Crystal  Space group  Theory  Tc within anisotropic Migdal-Eliashberg theory at the r2SCAN level [K]
Ti3C2N  Immm  anisotropic Eliashberg theory in r2SCAN  0.6
Sc4Ir7Si6  Im-3m, cubic  anisotropic Eliashberg theory in r2SCAN  0.0
TbPtIn5  P4/mmm, tetragonal  anisotropic Eliashberg theory in r2SCAN  0.3
Ca3Ni7B2  R-3m, rhombohedral  anisotropic Eliashberg theory in r2SCAN  0.0
V2GeC MAX phase  -  anisotropic Eliashberg theory in r2SCAN  3.1